DFT results

According to r2SCAN+rVV10, Hf5Co4Te2 (space group I4/mmm, no. 139) (remark: the magnetic order is undecided) has a maximum on-site magnetic moment of 1.56 μB, a magnetisation μ0M of 0.26 T, a modulus of the electron spin polarization P(EF) of 36 % and an E(lowest non-FM order) − E(FM) of 2 meV per magnetic atom. According to PBE, Li7Sn (space group R-3m, no. 166) has a density of 1.86 g/cc, a cohesive energy of 2.02 eV atom⁻¹ and a N(EF) of 0.34 per eV per atom. According to rev-vdW-DF2, LiY2TeBr5 (space group Pm, no. 6) has a density of 4.66 g/cc. At the r2SCAN+rVV10 level, CuInGeSe4 (space group I-4, no. 82) shows a mean atomic volume of 25 Å³ per atom.